DFT results

formula; space group; case; method; volume [Å³ per atom]
monoclinic Ag2SSnTe3Zn; Cm; (001) in-plane biaxial strain of +2%; PBEsol; 29.0